First-principles data

crystal; space group; system; experiment; theory; result
As₂NaNiRb; Cmcm; -; -; hybrid DFT (HSE06); formation energy -0.5 eV/atom
AlSiTe₃; P-31m; -; -; r²SCAN+D4; "shear modulus 17 GPa; Young's modulus 43 GPa"
Lu2HfCO2; P63/mmc; -; -; DFT (r2SCAN); net magnetic moment 0.0 μB/atom
Al₂BaLa₅O₂; P4/mmm; -; -; r²SCAN+rVV10; "surface energy of the lowest termination of the easiest face 0.44 J/m²; work function of the lowest termination of the easiest face 2.00 eV"
Ni₂Pt₁₀TiZn₃; P4/mmm; (101) slab; -; RPBE; "adsorption energy of H by RPBE -0.51 eV; adsorption energy of OH by RPBE -0.72 eV; adsorption energy of H less that of OH by RPBE 0.21 eV"
ClPSi; R3m; -; -; r²SCAN+rVV10; bulk modulus 31 GPa
Ge₂Se₃; R-3m; -; Ge2Se3 (amorphous): shear modulus 8.86 GPa (glass, listed for glass transition range); r²SCAN+rVV10; "shear modulus 13 GPa; Young's modulus 35 GPa"
BaO₆PbScTa; R3m; -; -; r²SCAN, harmonic; "lowest optical phonon at Γ (negative if imaginary) by r2SCAN 49 cm⁻¹; highest phonon at Γ without the LO shift by r2SCAN 822 cm⁻¹; lowest phonon among the waves that double the cell (negative if imaginary) by r2SCAN 28 cm⁻¹; most imaginary phonon (negative, or 0 if there is none) by r2SCAN 0 cm⁻¹; top of the phonon spectrum by r2SCAN 825 cm⁻¹; mean phonon frequency by r2SCAN 294 cm⁻¹"